{"compound": "interstitial carbon close to the interface of nitridated SiO2 on the polar faces of 4H-SiC", "system": "0.4 Å into the 4H-SiC from interface 1, the Si face, (0001), of 4H-SiC against nitrided SiO2, bonded to 4 Si at charge +2, bonded to 4 Si at charge -2", "method": "TASK", "remark": "one site in one model; the defect moves or rebonds away from this site; the same calculation in HSE06 missed its lab check", "E(+1/0) − E_V in terms of the 4H-SiC valence band edge [eV]": 0.94, "E(0/-1) − E_V in terms of the 4H-SiC valence band edge [eV]": 1.92, "E(-1/-2) − E_V in terms of the 4H-SiC valence band edge [eV]": 2.39}